* aqueous [SnCl2(OH)2(H2O)2], octahedral, singlet: B3LYP-D4/C-PCM with 12 explicit outer waters mean bond length from Sn to Cl 2.462 Å, mean bond length from Sn to hydroxide 2.038 Å, mean bond length from Sn to water 2.183 Å, number of hydrogen bonds donated to the outer waters 6, number of hydrogen bonds accepted from the outer waters 5
* [SnCl(OH)(H2O)2] (solvent: water), seesaw, S = 0: B3LYP-D4/C-PCM with 12 explicit outer waters mean bond length from Sn to Cl 3.035 Å, mean bond length from Sn to hydroxide 2.106 Å, mean bond length from Sn to water 2.425 Å, number of hydrogen bonds donated to the outer waters 5, number of hydrogen bonds accepted from the outer waters 6